Computed values

Q: What does r²SCAN+D3(BJ) give for cadmium substituting for yttrium in A-type yttrium oxide in P-3m1, No. 164 (substitution level 1/18)?
A: The substitution energy E_sub is 8.6 eV.

Q: What does DFT (r2SCAN) give for Au substituting for Pd (next to 7 Al, 1 Hf and 6 Pd) in HfPd3Al2 in P-3m1 (1 in 18)?
A: The substitution energy E_sub is 0.9 eV.

Task: estimate the MACE-MPA-0 (machine-learned potential) result for Co substituting for Fe in Hf2Fe2Zn in P4/mbm (1 in 12).
Answer: substitution energy E_sub -0.3 eV

Task: estimate the DFT (PBEsol) result for indium substituting for gallium (8-fold site) in MgNi4Ga3 in R-3m, No. 166 (substitution level 1/12).
Answer: substitution energy E_sub 0.9 eV

Task: estimate the TM result for lithium substituting for magnesium in MgRuIrGe in F-43m, No. 216 (substitution level 1/8) (remark: doubtful: it includes the strain energy of another functional's geometry).
Answer: substitution energy E_sub 0.3 eV

Task: estimate the DFT (r2SCAN) result for C substituting for Sn in alpha-Sn in Fd-3m (1 in 32).
Answer: substitution energy E_sub 3.1 eV

Q: What does rVV10 give for nickel substituting for germanium in orthorhombic copper germanate in Pmma, No. 51 (substitution level 1/6) (remark: not the ground state)?
A: The substitution energy E_sub is 2.9 eV.

Task: estimate the DFT (r2SCAN) result for Cu substituting for Mn in MnGa12 in Im-3 (1 in 4) (remark: doubtful).
Answer: substitution energy E_sub 0.6 eV

Q: What does hybrid DFT (HSE06) give for yttrium substituting for tantalum (site 1 of 2) in ordered TaW0.5Mo0.5S4 in P3m1, No. 156 (substitution level 1/6) (remark: doubtful: it includes the strain energy of another functional's geometry)?
A: The substitution energy E_sub is 0.7 eV.

Q: What does DFT (PBEsol) give for lithium substituting for mercury in AgHg2InTe4 in I-42m, No. 121 (substitution level 1/8) (remark: doubtful)?
A: The substitution energy E_sub is -0.8 eV.

Q: What does DFT (PBEsol) give for indium substituting for zinc in BeZnSi2P4 in I-4, No. 82 (substitution level 1/5)?
A: The substitution energy E_sub is 1.3 eV.

Q: What does r²SCAN+SOC give for Sn substituting for Ga (site 3 of 4) in InGa4P4As in Imm2 (1 in 12) (remark: doubtful: it includes the strain energy of another functional's geometry)?
A: The substitution energy E_sub is 2.0 eV.

Task: estimate the hybrid DFT (HSE06) result for silicon substituting for nitrogen in Zr2N2Se in P63/mmc, No. 194 (substitution level 1/16) (remark: doubtful: it includes the strain energy of another functional's geometry).
Answer: substitution energy E_sub 6.8 eV

Task: estimate the hybrid DFT (HSE06) result for beryllium substituting for iron in iron monoboride in Cmcm, No. 63 (substitution level 1/12) (remark: doubtful: it includes the strain energy of another functional's geometry).
Answer: substitution energy E_sub 1.1 eV

Q: What does hybrid DFT (HSE06) give for palladium substituting for gold in CaY2Au2CuIn3 in Cm, No. 8 (substitution level 1/6)?
A: The substitution energy E_sub is -0.3 eV.

Task: estimate the DFT (r2SCAN) result for molybdenum substituting for ruthenium in YMnRuC2 in I-4m2, No. 119 (substitution level 1/5) (remark: doubtful: it relaxed to a cell whose proportions differ from the given one's by over 8%).
Answer: substitution energy E_sub 0.2 eV

Q: What does DFT (PBEsol) give for aluminum substituting for germanium in BaAu3Ge in C2/m, No. 12 (substitution level 1/6)?
A: The substitution energy E_sub is -0.4 eV.

Task: estimate the hybrid DFT (HSE06) result for selenium substituting for tellurium (site 3 of 7) in Cd2Hg3Zn2Te7 in Cm, No. 8 (substitution level 1/21) (remark: doubtful: it includes the strain energy of another functional's geometry).
Answer: substitution energy E_sub 0.0 eV

Task: estimate the MACE-MPA-0 (machine-learned potential) result for Ru substituting for Ti in β-Al2TiO5 in Cmcm (1 in 6).
Answer: substitution energy E_sub 7.4 eV

Task: estimate the DFT (LDA) result for germanium substituting for indium in Bi2Te3-type indium(III) telluride (substitution level 1/14) (remark: doubtful: it includes the strain energy of another functional's geometry).
Answer: substitution energy E_sub 0.6 eV

Task: estimate the DFT (r2SCAN) result for hafnium substituting for niobium (15-fold site) in Nb5AlSn2 in C2/c, No. 15 (substitution level 1/20).
Answer: substitution energy E_sub -0.3 eV

Q: What does DFT (LDA) give for tin substituting for aluminum in B8 aluminum phosphide (substitution level 1/36) (remark: doubtful: it includes the strain energy of another functional's geometry)?
A: The substitution energy E_sub is 1.5 eV.

Task: estimate the DFT (LDA) result for barium substituting for rubidium in Rb2SeF4Br2 in I4/mmm, No. 139 (substitution level 1/8) (remark: doubtful: it includes the strain energy of another functional's geometry).
Answer: substitution energy E_sub -2.8 eV

Q: What does MACE-MPA-0 (machine-learned potential) give for Se substituting for O in ZnAl2O4 spinel in Fd-3m (1 in 16)?
A: The substitution energy E_sub is 6.2 eV.

Task: estimate the hybrid DFT (HSE06) result for Cd substituting for Ca in CaZnPtGe2 in I-4m2 (1 in 5) (remark: doubtful: it includes the strain energy of another functional's geometry).
Answer: substitution energy E_sub 2.8 eV

Task: estimate the hybrid DFT (HSE06) result for selenium substituting for bismuth in Sc2SbBi in Pbcm, No. 57 (substitution level 1/8).
Answer: substitution energy E_sub -1.6 eV

Q: What does PET-OMat-S (machine-learned potential) give for silicon substituting for indium in Fe7InN2 in Fm-3m, No. 225 (substitution level 1/4)?
A: The substitution energy E_sub is -1.0 eV.

Task: estimate the PET-OMAD-S (machine-learned potential) result for Si substituting for Sb in Ba2Sr2Sb2O in I4/mmm (1 in 10).
Answer: substitution energy E_sub 2.4 eV

Task: estimate the N12 result for chlorine substituting for sulfur (site 1 of 2) in ordered InTe0.125S0.25Se0.625 in P3m1, No. 156 (substitution level 1/6) (remark: doubtful: it includes the strain energy of another functional's geometry).
Answer: substitution energy E_sub 0.6 eV

Task: estimate the AM05 result for Re substituting for Si in zinc-blende SiGe in F-43m (1 in 27) (remark: doubtful).
Answer: substitution energy E_sub 3.4 eV

Q: What does MACE-MPA-0 (machine-learned potential) give for bismuth substituting for selenium (site 2 of 3) in Mg2Pb5S4Se3 in Cm, No. 8 (substitution level 1/9)?
A: The substitution energy E_sub is 2.2 eV.

Task: estimate the DFT (PBEsol) result for antimony substituting for calcium in CaCu3O4 in Cmmm, No. 65 (substitution level 1/4) (remark: doubtful).
Answer: substitution energy E_sub 4.4 eV